Simulation summary

* the reaction Ir(hfac)(CO)2* → Ir(CO)2* + hfac* on Ir(211) precovered with 2.2 Si per nm², 1.82 nm² cell, hfac: hexafluoroacetylacetonate: rev-vdW-DF2 (remark: this method missed its lab check on clean surfaces' barriers; the barrier may be too high, as the path starts above the reactants' lowest state; the saddle has no imaginary mode on a rigid slab) activation energy from the adsorbed reactant 0.71 eV, transition-state energy relative to the gas-phase reactant -2.71 eV
* water-phase oxidation of Ge-H in the germanium model cluster GeH2(GeH3)-H by H2O2 with HF, microsolvated by 3 additional waters, 1 M etchant with its components preassociated, oxidation in a single step: ωB97M-V/SMD//B3LYP-D4 (remark: this method missed its lab check; B3LYP-D4 and ωB97M-V disagree, so the saddle may be misplaced; probably too high, as this functional overestimates saddles with a long O-O bond; ωB97M-V's barriers for Ge and SiGe are far above those from measured etch rates) activation free energy at 25 °C (largest rise from the reactants or any earlier minimum) 152.0 kJ/mol, log₁₀(k_TST/s⁻¹) per bond (25 °C, [preassociated etchant] = 1 M) -13.8